Within hybrid DFT (HSE06), the (100) surface of Cu2GeSe3 (Cmc21) (11.7 Å film) is found to have an ionization energy of 5.38 eV. Within GAM, BaSnNb₂O₈ (#2) is found to have a computed widest band gap in the vicinity of the Fermi level of 4.277 eV and a computed electronic gap between occupied and empty levels of 4.277 eV. Within hybrid DFT (HSE06), v(S)× (site 2 of 5) in Cd₆HgS₅Se₂ (#160) (simulation box of 42 atoms) is found to have a computed widest band gap in the vicinity of the Fermi level of 1.075 eV and a computed electronic gap between occupied and empty levels of 1.075 eV. Pb₆Se₅Te (#47) was studied in DFT (r2SCAN), where its lattice parameter a equals 4.404 Å, its lattice parameter b equals 6.262 Å and its lattice constant c equals 13.23 Å.